According to r2SCAN+rVV10, the reaction GeCl3* → GeCl2* + Cl* (decomposition of an adsorbed fragment; the group's Cl moves to a surface Ge atom that is two bonds from its site, and its Ge atom bonds to a surface Ge atom that is two bonds from its site) at the two atoms of one dimer (Ge-GeCl3 and Ge-Cl) on otherwise uncovered germanium (001) surface with 2×1 periodicity (2.56 nm² cell) (remark: other bonds change too) has a R(Cl-Ge) in the transition-state geometry, new bond of 2.22 Å, a d(Ge–Ge) at the TS (bond formed) of 4.07 Å, a TS bond length of the Ge–Cl bond that is cleaved of 3.84 Å and a lower bound on the imaginary vibrational wavenumber of the transition state of 65 1/cm.